First-principles data

[PBE0-D3(BJ)//ωB97X-D3(BJ)] gas-phase reaction Ru(cyclo[CHCHCHCHN])(EtCp) + Si(CH3)(OSiH3)3 → Ru(cyclo[CHCHCHCHN])(CH3) + Si(OSiH3)3(cyclo[C(CH2CH3)CHCHCHCH]), second reactant: a molecular model of a methyl; surface modeled: a low-k organosilicate (remark: not checked against measurements): singlet TS enthalpy at 298 K with respect to the isolated reactants (step 2 of 2) = 294.6 kJ mol⁻¹
[LAK on r²SCAN geometries] a-InGaZnO (In:Ga:Zn = 2:3:1), O atom (bonded to 2 Ga and 2 Zn; 3.89 Å from the defect) at an O vacancy holding one H (charge +1; as H on metal; the missing O was bonded to 2 In and 2 Ga; nearest metals Ga at 1.9 Å, Ga at 2.4 Å, In at 2.4 Å, In at 2.8 Å and In at 3.4 Å) (remark: such values missed their lab check; a learned potential made the glass): ¹⁷O quadrupole coupling constant (C_Q) = 3.54 MHz
[r2SCAN] Ge at the (10-12)[1-210] symmetric tilt grain boundary in hcp Ru, one solute atom per 0.69 nm² (remark: only its sign was checked against measurements): Rice-Wang embrittlement energy per solute atom, signed negative for embrittlers and positive for cohesion enhancers, solute not redistributed after cleavage = -0.56 eV, change in work of separation per unit area (solute left in its as-cleaved position) = -0.13 J m⁻²
[RPBE] isolated Y adatom on Ni(111) (remark: the same calculation in r2SCAN+rVV10 missed its lab check on metal adatoms): ΔE_ads from the free atom (negative = exothermic) = -5.074 eV